{"formula": "palmierite-type Sr₃P₂O₈", "case": "+2% uniaxial strain along [11-20], other dimensions held", "xc": "MACE-MPA-0+D3(BJ) (machine-learned potential)", "E_strained − E_unstrained [meV per atom]": 2.268, "uniaxial tensile stress (negative in compression) [GPa]": 2.727}
{"formula": "SnGe3O8", "sg": "P2", "case": "-1% uniaxial strain along [001]", "xc": "rigid-ion Morse (force field)", "E_strained − E_unstrained [meV per atom]": 1.127, "uniaxial tensile stress (negative in compression) [GPa]": -3.660}
{"formula": "Fe3Pt2Ni5", "sg": "C2/m", "case": "+3% biaxial strain in the (001) plane", "xc": "EAM (force field)", "E_strained − E_unstrained [meV per atom]": 6.945, "average in-plane stress (σxx + σyy)/2 (tensile > 0) [GPa]": 2.297}
{"formula": "monoclinic AgGaSeTe", "sg": "Cc, monoclinic", "case": "-1.2% biaxial strain in the (001) plane", "xc": "MACE-MPA-0 (machine-learned potential)", "E_strained − E_unstrained [meV per atom]": 1.029, "average in-plane stress (σxx + σyy)/2 (tensile > 0) [GPa]": -0.493}
{"formula": "cubic MgZnSc₄O₈", "sg": "F4̄3m, cubic", "case": "-2.4% uniaxial strain along [001]", "xc": "rigid-ion Morse (force field)", "E_strained − E_unstrained [meV per atom]": 3.298, "uniaxial tensile stress (negative in compression) [GPa]": -3.571}
{"formula": "rhombohedral CdZnSn₂O₆", "sg": "R3, rhombohedral", "case": "-1.5% uniaxial strain along [11-20]", "xc": "DFT-PBEsol", "E_strained − E_unstrained [meV per atom]": 1.645, "uniaxial tensile stress (negative in compression) [GPa]": -2.641}
{"formula": "orthorhombic LiInSeTe", "sg": "I2₁2₁2₁, orthorhombic", "case": "+0.75% biaxial strain in the (001) plane", "xc": "MACE-MPA-0 (machine-learned potential)", "E_strained − E_unstrained [meV per atom]": 0.315, "average in-plane stress (σxx + σyy)/2 (tensile > 0) [GPa]": 0.220}
{"formula": "cubic SrTiO₃", "sg": "Pm3̄m, cubic", "case": "+2.4% uniaxial strain along [111], other dimensions held", "xc": "DFT-PBEsol", "E_strained − E_unstrained [meV per atom]": 6.506, "uniaxial tensile stress (negative in compression) [GPa]": 7.582}
{"formula": "monoclinic Zr₂VN₃", "sg": "C2/m, monoclinic", "case": "-1% biaxial strain in the (001) plane", "xc": "MACE-MPA-0 (machine-learned potential)", "E_strained − E_unstrained [meV per atom]": 3.379, "average in-plane stress (σxx + σyy)/2 (tensile > 0) [GPa]": -4.868}
{"formula": "rhombohedral In₂Ga₂AlAs₅", "sg": "R3m, rhombohedral", "case": "+3% biaxial strain in the (0001) plane, other dimensions held", "xc": "GFN1-xTB (tight binding)", "E_strained − E_unstrained [meV per atom]": 16.40, "average in-plane stress (σxx + σyy)/2 (tensile > 0) [GPa]": 3.340}
{"formula": "tetragonal NbNO", "sg": "I4₁md, tetragonal", "case": "+1.5% biaxial strain in the (001) plane", "xc": "AM05", "E_strained − E_unstrained [meV per atom]": 6.759, "average in-plane stress (σxx + σyy)/2 (tensile > 0) [GPa]": 5.424}
{"formula": "rhombohedral Si₅C₃Ge₂", "sg": "R3m, rhombohedral", "case": "+2.25% shear strain between [0001] and [1-100]", "xc": "PET-OMAD-S (machine-learned potential)", "E_strained − E_unstrained [meV per atom]": 1.291, "shear stress component [GPa]": 1.347}
{"formula": "orthorhombic CsCu₂Cl₃", "sg": "Cmcm, orthorhombic", "case": "+3% biaxial strain in the (001) plane", "xc": "DFT-PBEsol", "E_strained − E_unstrained [meV per atom]": 1.716, "average in-plane stress (σxx + σyy)/2 (tensile > 0) [GPa]": 0.492}
{"formula": "rhombohedral Ta₃Ti₂V₂C₇", "sg": "R3̄m, rhombohedral", "case": "+0.75% biaxial strain in the (11-20) plane", "xc": "PET-MAD-S 1.6 (machine-learned potential)", "E_strained − E_unstrained [meV per atom]": 1.696, "average in-plane stress (σxx + σyy)/2 (tensile > 0) [GPa]": 3.497}
{"formula": "monoclinic YNbO₄", "sg": "P2₁/c, monoclinic", "case": "+1.2% uniaxial strain along [001]", "xc": "DFT-PBE", "E_strained − E_unstrained [meV per atom]": 0.868, "uniaxial tensile stress (negative in compression) [GPa]": 1.793}
{"formula": "orthorhombic GaAl₇", "sg": "Cmmm, orthorhombic", "case": "-3% uniaxial strain along [010]", "xc": "MACE-MPA-0 (machine-learned potential)", "E_strained − E_unstrained [meV per atom]": 3.472, "uniaxial tensile stress (negative in compression) [GPa]": -2.352}
{"formula": "tetragonal BaTiO₃", "sg": "P4mm, tetragonal", "case": "+0.75% biaxial strain in the (001) plane", "xc": "rigid-ion Morse (force field)", "remark": "doubtful", "E_strained − E_unstrained [meV per atom]": 0.909, "average in-plane stress (σxx + σyy)/2 (tensile > 0) [GPa]": 1.503}
{"formula": "In6PAs3Sb2", "sg": "P3m1", "case": "-1.2% biaxial strain in the (0001) plane", "xc": "SevenNet-0 (machine-learned potential)", "E_strained − E_unstrained [meV per atom]": 1.648, "average in-plane stress (σxx + σyy)/2 (tensile > 0) [GPa]": -0.881}
{"formula": "hexagonal Ti₃SeS₂", "sg": "P6̄m2, hexagonal", "case": "+1% uniaxial strain along [0001], other dimensions held", "xc": "DFT-PBE", "E_strained − E_unstrained [meV per atom]": 1.239, "uniaxial tensile stress (negative in compression) [GPa]": 2.880}
{"formula": "cassiterite (SnO₂)", "case": "+1.5% uniaxial strain along [001]", "xc": "DFT-PBEsol", "E_strained − E_unstrained [meV per atom]": 2.398, "uniaxial tensile stress (negative in compression) [GPa]": 4.290}
{"formula": "Cs₂SnI₆ double perovskite", "case": "-1% biaxial strain in the (110) plane", "xc": "MACE-MPA-0 (machine-learned potential)", "E_strained − E_unstrained [meV per atom]": 0.447, "average in-plane stress (σxx + σyy)/2 (tensile > 0) [GPa]": -0.148}
{"formula": "Ga3AsP2O12", "sg": "C2", "case": "+1.6% biaxial strain in the (100) plane, other dimensions held", "xc": "DFT-r2SCAN", "E_strained − E_unstrained [meV per atom]": 2.129, "average in-plane stress (σxx + σyy)/2 (tensile > 0) [GPa]": 1.570}
{"formula": "monoclinic Si₃Ge₃N₈", "sg": "Pm, monoclinic", "case": "-2.25% biaxial strain in the (001) plane, other dimensions held", "xc": "DFT-PBEsol", "E_strained − E_unstrained [meV per atom]": 18.98, "average in-plane stress (σxx + σyy)/2 (tensile > 0) [GPa]": -12.39}
{"formula": "cubic BaZrO₃", "case": "+1% biaxial strain in the (110) plane", "xc": "rigid-ion Morse (force field)", "E_strained − E_unstrained [meV per atom]": 3.068, "average in-plane stress (σxx + σyy)/2 (tensile > 0) [GPa]": 3.270}